Computed values

When SiH$_3$I_ads → SiH$_2$I_ads + H_ads on silicon-terminated CoSi$_2$(111) is calculated with RPBE//rev-vdW-DF2 (remark: the saddle is mainly another motion than the bond's breaking; the reactant is unbound in this method, so this means little), the reaction barrier measured from the adsorbed reactant is 0.38 eV.
When the reaction Mo(N(CH3)2)4* → Mo(CH3NCH2)(N(CH3)2)3* + H* on Mo(110) precovered with 11.4 H per nm² (A = 1.75 nm²) is calculated with RPBE//rev-vdW-DF2 (remark: the reactant is unbound in this method, so this means little), the reaction barrier measured from the adsorbed reactant is 0.88 eV.
We ran optB88-vdW//rev-vdW-DF2 on the decomposition of the MoCl adsorbate to Mo and Cl adatoms on silicon-terminated Mo$_3$Si(110) (remark: the same calculation in rev-vdW-DF2 missed its lab check) and found that its reaction barrier measured from the adsorbed reactant is 0.98 eV.
When WF$_2$* → WF* + F* on W(110) is calculated with rev-vdW-DF2 (remark: this method missed its lab check), the reaction barrier measured from the adsorbed reactant is 0.71 eV.